DFT results

Task: estimate the HSE06 ΔSCF on r²SCAN+rVV10 geometries result for a C atom (in C2H6Ga; bonded to 3 H and Ga; one of 2 alike) of reacted GaMe3 (split into C2H6Ga (on F) and CH3 (on Al)) on F-terminated amorphous Al2O3 (7.2 F nm⁻²) (coverage = 0.90/nm2) (remark: its lab check passed, but had no case like this; one small patch, and a learned potential made the glass; the surface is metastable, as it has a lower form; other products may be lower).
Answer: binding energy Eb of the carbon 1s level with respect to the vacuum level of the surface without adsorbates (calibrated to one measured line) 290.97 eV

Q: What does PBEsol ΔSCF on r²SCAN+rVV10 geometries give for a C atom (in CO; bonded to O, and to 2 Ru and Al of the surface) of reacted Mo(CO)6 (split into C5MoO5 (on Al and Ru) and CO (on Al and Ru)) on bare RuAl(110) (coverage 1.00 per nm²) (remark: its lab check passed, but had no case like this; other products may be lower)?
A: The binding energy Eb of the carbon 1s level with respect to the Fermi energy after calibration to one experimental line is 285.63 eV.

Q: What does RPBE ΔSCF on r²SCAN+rVV10 geometries give for a C atom (in C6H12; bonded to H and 2 C, and to Ru of the surface; C-C 1.49 to 1.53 Å, C-surface Ru 2.17 Å) of reacted 3-hexyne (turned into C6H11 (with H from the slab, on H and Ru)) on Ru(0001) surface with a monolayer of hydrogen adsorbed at fcc hollow sites (coverage = 0.99/nm2) (remark: its lab check passed, but had no case like this; other products may be lower)?
A: The binding energy Eb of the carbon 1s level with respect to the Fermi energy after calibration to one experimental line is 283.21 eV.

Task: estimate the r²SCAN ΔSCF on r²SCAN+rVV10 geometries result for a C atom (in C4F6; bonded to F and 2 C, and to Si of the surface) of reacted hexafluorobutadiene (inserted into a surface Si-O bond) on dried amorphous SiO2, with strained, exposed Si and 1.4 free OH per nm² (coverage 0.69 per nm²) (remark: its lab check passed, but had no case like this; one small patch, and a learned potential made the glass; the surface is metastable, as it has a lower form; other products may be lower).
Answer: binding energy Eb of the carbon 1s level with respect to the vacuum level of the surface without adsorbates (calibrated to one measured line) 293.31 eV